DFT results

rev-vdW-DF2 predicts that splitting of CH3NH* into co-products CH3* and NH* on the (10-11) face of ruthenium (remark: this method missed its lab check) has an activation barrier from the adsorbed reactant of 1.21 eV.
optB88-vdW//rev-vdW-DF2 gives *MoO2Br2 → *MoOBr2 + *O on Mo(110) predosed with hydrogen to 10.7 atoms nm⁻² (1.12 nm² cell) (remark: the same calculation in rev-vdW-DF2 missed its lab check on clean surfaces' barriers; it may split as it lands; the layer rearranges into a higher form than its reference, and a lower one may exist) an activation barrier from the adsorbed reactant of 0.45 eV.
r2SCAN+rVV10//rev-vdW-DF2 predicts that the reaction Ir(MeCp)(cod)* → Ir(MeCp)* + cod* on Ir(111) (cod: 1,5-cyclooctadiene) (remark: the same calculation in rev-vdW-DF2 missed its lab check; DFT didn't follow the whole path) has an activation barrier from the adsorbed reactant of 1.67 eV and an energy of the transition state relative to the gas-phase reactant of 0.03 eV.